crystal & symmetry & system & method & work function (of the face with Zr) [eV] \\
\hline
Cu & Fm-3m & cleavage through a sheet of Zr on Cu sites in the (111) plane, 4.52 Zr per nm² or 1 per 4 primitive cells of the plane, neutral cell, cut between atomic planes 2.06 Å apart, with Zr on the relaxed surface after cleaving & r²SCAN & 3.03 \\